{"formula": "Ca3WO6", "sg": "R-3", "case": "O monovacancy (VO), Wyckoff position 18f (0.03, 0.19, 0.4), at the chemical potential limit most favorable to the defect", "xc": "r²SCAN with HSE06 band edges", "remark": "further charges may be stable", "formation energy with Fermi level in mid gap [eV]": -0.01}
{"formula": "tetragonal rutile SnO2", "case": "Cr on the Sn site (CrSn), growth conditions most conducive to defect formation", "xc": "r²SCAN with HSE06 band edges", "formation energy with Fermi level in mid gap [eV]": 0.76}
{"formula": "InAl7N8", "sg": "Cm", "case": "Sn on the In site (SnIn), atomic chemical potentials pinned by the products of host decomposition", "xc": "r²SCAN with HSE06 band edges", "remark": "further charges may be stable", "formation energy with Fermi level in mid gap [eV]": 0.05}
{"formula": "MgGeN2", "sg": "Cm", "case": "H interstitial (H_i), growth conditions most conducive to defect formation", "xc": "r²SCAN with HSE06 band edges", "formation energy with Fermi level in mid gap [eV]": 0.95}
{"formula": "RbNaZn2P2", "sg": "P-3m1", "case": "O on the P site (OP), growth conditions most conducive to defect formation", "xc": "r²SCAN with HSE06 band edges", "formation energy with Fermi level in mid gap [eV]": 2.49}
{"formula": "HfS2", "sg": "Fd-3m", "case": "P on the S site (PS), growth conditions most conducive to defect formation", "xc": "r²SCAN with HSE06 band edges", "remark": "further charges may be stable", "formation energy with Fermi level in mid gap [eV]": 1.66}
{"formula": "CaYCuTeSe2", "sg": "Cmcm", "case": "Te vacancy, in the growth that favours it most", "xc": "r²SCAN+rVV10 with HSE06 band edges", "remark": "further charges may be stable", "formation energy with Fermi level in mid gap [eV]": 2.92}
{"formula": "Ga2Te3", "sg": "Cc", "case": "Te vacancy, site 4a at 0.13 0.42 0.36, in the growth that favours it most", "xc": "r²SCAN+rVV10 with HSE06 band edges", "formation energy with Fermi level in mid gap [eV]": 1.19}
{"formula": "sillenite Bi12SiO20", "case": "P on the Si site (PSi), growth conditions most conducive to defect formation", "xc": "r²SCAN with HSE06 band edges", "formation energy with Fermi level in mid gap [eV]": -0.96}
{"formula": "GaAl2P3", "sg": "Cc", "case": "P monovacancy (VP), lattice site 4a (0.37 0.42 0.13), growth environment most favourable for its incorporation", "xc": "r²SCAN with HSE06 band edges", "remark": "further charges may be stable", "formation energy with Fermi level in mid gap [eV]": 3.00}
{"formula": "Bi4O7", "sg": "P-1", "case": "H interstitial (H_i), atomic chemical potentials pinned by the products of host decomposition", "xc": "r²SCAN with HSE06 band edges", "remark": "further charges may be stable", "formation energy with Fermi level in mid gap [eV]": 0.49}
{"formula": "In7AlAs8", "sg": "F-43m", "case": "Mg on the Al site (MgAl), growth conditions most conducive to defect formation", "xc": "r²SCAN+rVV10 with HSE06 band edges", "formation energy with Fermi level in mid gap [eV]": 0.27}